We ran ωB97M-V//r2SCAN+rVV10 on the reaction butanal → butanal* (bound by its C and its O) on a-WO3 with 4.1 OH/nm² (W native oxide model) (1.46 nm² surface unit cell) (remark: r2SCAN+rVV10 missed its lab check on barriers; a higher saddle may lie on the way; an unconfirmed saddle; one patch of a glass that a learned potential made) and found that its activation barrier (from the adsorbed state) is 1.13 eV and its transition-state energy (relative to the separated reactants) is 0.07 eV.
When gaseous RuI2 (name: ruthenium diiodide) is calculated with CCSD(T)//ωB97X-D3(BJ) (remark: not checked against measurements; probably a little low, as the bonds to iodine come out too short), the vertical electron affinity is 2.90 eV and the anion vertical detachment energy is 2.97 eV.
When gaseous ZnF(OH) (name: fluoro(hydroxo)zinc) is calculated with ωB97M-V without VV10//ωB97X-D3(BJ), the dipole moment is 1.94 D.
When the reaction Mo(PhEt)2 → Mo(PhEt)* + PhEt (Mo(PhEt)2 = bis(ethylbenzene)molybdenum) at a full inhibitor layer of butanal (bound by butanal → C4H8O*; 0.9 per nm²) on amorphous Si3N4 film surface with NH2 and NH site densities of 4.3 and 4.3 nm⁻², respectively (1.16 nm² surface unit cell) is calculated with ωB97M-V//r2SCAN+rVV10 (remark: not checked against measurements; crowded by its periodic images; from a constrained structure, not a true saddle; its edge-sharing tetrahedra may be unusually reactive; one patch of a glass that a learned potential made; the slab has a lower form), the activation barrier (from the adsorbed state) is 1.70 eV.
We ran DD-RSH-CAM on a Ca atom occupying an In lattice site (Ca_In) in zinc blende InP and found that its distance from the Ca atom to its nearest neighbour, P (charge 0) is 2.70 Å, its displacement of the Ca atom from the lattice site (charge 0) is 0.45 Å, its distance from the Ca atom to its nearest neighbour, P (charge -1) is 2.66 Å and its displacement of the Ca atom from the lattice site (charge -1) is 0.14 Å.
We ran r2SCAN-D4//ωB97X-D3(BJ) on the gas-phase dissociation PCl2(NHMe) → PCl(NHMe) + Cl (remark: not checked against measurements) and found that its bond dissociation energy at 0 K is 3.47 eV.
We ran HSE06 on r2SCAN geometries on an In atom (bonded to 6 O; 3.29 Å from the defect) at interstitial H (charge +1; as a hydroxyl; nearest metals Zn at 2.4 Å, Zn at 2.5 Å, In at 2.6 Å, Ga at 2.9 Å and In at 3.0 Å) in amorphous phase of InGaZnO4 (3 K/ps quench) (remark: such values missed their lab check, which had only other elements; a learned potential made the glass; includes a lasting rearrangement of the glass) and found that its quadrupole coupling C_Q of ¹¹⁵In is 133 MHz.
When gaseous Si(NH2) (name: amidosilicon) is calculated with ωB97X-D3(BJ), the harmonic wavenumber (mode 1 of 6 in ascending order) is 576 cm-1, the harmonic wavenumber (mode 2 of 6 in ascending order) is 735 cm-1, the harmonic wavenumber (mode 3 of 6 in ascending order) is 880 cm-1, the harmonic wavenumber (mode 4 of 6 in ascending order) is 1589 cm-1, the harmonic wavenumber (mode 5 of 6 in ascending order) is 3565 cm-1 and the harmonic wavenumber (mode 6 of 6 in ascending order) is 3652 cm-1.
We ran PBE0-D3(BJ)/SMD//B3LYP-D4 on the aqueous Al-N bond-breaking reaction between H3PO4 and the [Al(OH)3-NH2]⁻ cluster model of AlN in caustic solution (3 additional explicit waters, etchant concentration 1 mol/L, via initial coordination of the entering group to the metal) (remark: this method missed its lab check; includes the metal's uptake of water; the metal may hold too few waters) and found that its Gibbs energy of the reactant complex relative to the separated reactants (25 °C) is -102.1 kJ/mol, its Gibbs energy of the first transition state relative to the separated reactants (Al-O forms, 25 °C) is -86.9 kJ/mol, its Gibbs energy of the intermediate relative to the separated reactants (with the bond whole and a new group other than water on the metal, 25 °C) is -118.3 kJ/mol, its Gibbs energy of the second transition state relative to the separated reactants (Al-N breaks, 25 °C) is -95.7 kJ/mol and its Gibbs energy of the product complex relative to the separated reactants (25 °C) is -143.1 kJ/mol.
When a 6-atom Pd cluster on Si(111), with one CH3 on each top Si atom is calculated with r2SCAN+rVV10 (remark: this method missed its lab check; reactions weren't searched for, so a lower one may exist), the energy of a form that breaks surface bonds, relative to the lowest intact form is -0.97 eV.
When the N-H pair (N_i–H_i) in 4H-SiC (4H polytype, charge +1, spin 1/2, about Cs symmetry, nucleus: Si with 1 N at 1.77 Å and 3 C at 1.82 to 1.88 Å, 1.77 Å from the atom with the most spin) is calculated with DD-PBE0 on HSE06 geometries (remark: the isotropic part lacks core polarization), the isotropic ²⁹Si hyperfine coupling a is 12.0 MHz and the axial ²⁹Si hyperfine coupling b (A∥ = a + 2b) is -0.21 MHz.
We ran r2SCAN on r2SCAN+rVV10 geometries on a surface Al atom (bonded to 6 Ni and 2 Al, and to N of the adsorbate; 0.2 Å above the adsorbate-free surface's top heavy atom) beside intact adsorbed pyridine on pristine NiAl(110) (adsorbed at an areal density of 1.08/nm²) and found that its Bader charge of Al (ground state) is 1.75 e and its Bader charge of Al (with the core hole, counting its charge) is 0.34 e.